DFT results

HfTiWAu (P4/nmm) by HSE06 -> bulk modulus calculated with the HSE06 hybrid functional 168 GPa, modulus of rigidity from HSE06 47 GPa, E (HSE06) 129 GPa